Calculated properties

With DFT-r2SCAN, we obtain for Fe3Mn2V4O18 in P-1 a total magnetic moment per atom of 0.1 μB per atom.
Calculations on PtPdEuAs2 in P4/nmm with WC yield a total magnetic moment per atom of 1.4 μB per atom.